DFT results

Task: estimate the r2SCAN on HSE06 geometries result for a N interstitial next to C-site F in 4H-carborundum (P6₃mc) (4H polytype, charge +1, spin 1/2, on the hexagonal site of C, about Cs symmetry, nucleus: Si with 4 C at 1.88 Å, 4.26 Å from the atom with the most spin) (remark: a lower, rearranged state exists).
Answer: net unpaired spin inside the atomic Voronoi polyhedron 0.018 electrons

Q: What does r2SCAN on HSE06 geometries give for Al on Hf's site next to N on O's site in monoclinic HfO2 (P21/c) (charge -1, spin 1/2, on the O site with 3 Hf at a mean 2.08 Å, about C1 symmetry, nucleus: Hf with 6 O at 2.03 to 2.28 Å and 1 N at 2.17 Å, 2.17 Å from the atom with the most spin) (remark: this charge is never the stable one)?
A: The net unpaired spin inside the atomic Voronoi polyhedron is 0.000 electrons.

Task: estimate the r2SCAN on HSE06 geometries result for a F interstitial next to substitutional Zn in diamond cubic elemental silicon (charge 0, spin 1/2, about Cs symmetry, nucleus: F with 1 Si at 1.65 Å and 1 Zn at 2.07 Å, part of the defect, 2.89 Å from the atom with the most spin).
Answer: net unpaired spin inside the atomic Voronoi polyhedron 0.017 electrons

Task: estimate the HSE result for Si-site Pt in beta-trisilicon tetranitride (P6₃/m) (charge -3, spin 1/2, about C1 symmetry, nucleus: Pt with 4 N at 2.00 to 2.28 Å and 1 Si at 2.30 Å, part of the defect and with the most spin).
Answer: net unpaired spin inside the atomic Voronoi polyhedron 0.602 electrons, site-projected net spin of s character (PAW sphere) 0.025 electrons, integrated p spin density inside the atomic PAW sphere 0.015 electrons and d-projected spin magnetization within the atom's PAW sphere 0.413 electrons

Task: estimate the r2SCAN on HSE06 geometries result for Si-site C next to Si-site Al in alpha-quartz silicon(IV) oxide (charge +1, spin 1, about C1 symmetry, nucleus: Si with 4 O at 1.60 to 1.66 Å, 1.66 Å from the atom with the most spin).
Answer: net unpaired spin inside the atomic Voronoi polyhedron -0.008 electrons

Q: What does HSE give for a vacancy of O next to a vacancy of O in monoclinic ZrO2 (P21/c) (charge -1, spin 1/2, on the O site with 4 Zr at a mean 2.21 Å and the O site with 4 Zr at a mean 2.21 Å, about Ci symmetry, nucleus: Zr with 7 O at 2.05 to 2.28 Å, 4.07 Å from the atom with the most spin, mean of 2 alike)?
A: The net unpaired spin inside the atomic Voronoi polyhedron is 0.002 electrons and the d-projected spin magnetization within the atom's PAW sphere is 0.001 electrons.